Computed values

| crystal | space group | system | functional | remark | ΔE between dopant acceptor level E_A and nearest band edge [eV] |
|---|---|---|---|---|---|
| triclinic LiMg15Al2Te18 | P-1, No. 2 | Na-on-Mg substitution | derived from HSE06, and from the study of a defect (r2SCAN, against HSE06's band edges) | - | 1.37 |
| tetragonal Ra2MgH2S2 | I4/mmm, No. 139 | K-on-Ra substitution | derived from HSE06, and from the study of a defect (r2SCAN, against HSE06's band edges) | - | 1.76 |
| CuMgAsO4 | Cmcm | Li on Mg's site | derived from HSE06, and from the study of a defect (r2SCAN, against HSE06's band edges, with one trapped carrier's self-interaction removed) | - | 0.78 |
| GeS2 | I-42d | Ga on Ge's site | derived from HSE06, and from the study of a defect (r2SCAN, against HSE06's band edges, with one trapped carrier's self-interaction removed) | - | 1.88 |
| triclinic CsAlAs2S5 | P1, No. 1 | Ge-on-As substitution | derived from HSE06, and from the study of a defect (r2SCAN, against HSE06's band edges, with one trapped carrier's self-interaction removed) | - | 1.28 |
| orthorhombic LaIrS3 | Pnma, No. 62 | Ca-on-La substitution | derived from HSE06 and from a hydrogen-like model (on r2SCAN's band mass) | - | 0.05 |
| monoclinic BaLaHOF2 | P2_1/m, No. 11 | K-on-Ba substitution | derived from HSE06, and from the study of a defect (r2SCAN+rVV10, against HSE06's band edges) | - | 2.26 |
| orthorhombic DyGaO3 (dysprosium orthogallate) | Pnma, No. 62 | Zn-on-Ga substitution | derived from HSE06, and from the study of a defect (r2SCAN, against HSE06's band edges, with one trapped carrier's self-interaction removed) | 4f levels left out | 1.50 |
| monoclinic CsAsSe2 | C2/c, No. 15 | Ge-on-As substitution | derived from HSE06, and from the study of a defect (r2SCAN, against HSE06's band edges, with one trapped carrier's self-interaction removed) | - | 1.16 |
| CdZn2O3 | Cmc21 | Li on Zn's site | derived from HSE06, and from the study of a defect (r2SCAN+rVV10, against HSE06's band edges, with one trapped carrier's self-interaction removed) | - | 0.19 |
| cubic Mg3B2N4 | I2_13, No. 199 | Li-on-Mg substitution | derived from HSE06, and from the study of a defect (r2SCAN, against HSE06's band edges, with one trapped carrier's self-interaction removed) | - | 1.86 |
| monoclinic Cs3Ta2As4O12Cl | P2_1/m, No. 11 | Ge-on-As substitution | derived from HSE06, and from the study of a defect (r2SCAN, against HSE06's band edges) | - | 2.10 |
| tetragonal Sr12Ga8Al6O32Te | I-4, No. 82 | Na-on-Sr substitution | derived from HSE06, and from the study of a defect (r2SCAN, against HSE06's band edges, with one trapped carrier's self-interaction removed) | - | 1.11 |
| triclinic AlIrI2Br4 | P-1, No. 2 | Be-on-Al substitution | derived from HSE06, and from the study of a defect (r2SCAN+rVV10, against HSE06's band edges, with one trapped carrier's self-interaction removed) | - | 1.28 |
| CuZn2AlTe4 | I-42m | Li on Zn's site | derived from HSE06 and from a hydrogen-like model (on r2SCAN+rVV10's band mass) | - | 0.05 |
| triclinic KTlAl2As4S10 | P1, No. 1 | Ge-on-As substitution | derived from HSE06, and from the study of a defect (r2SCAN, against HSE06's band edges, with one trapped carrier's self-interaction removed) | - | 1.18 |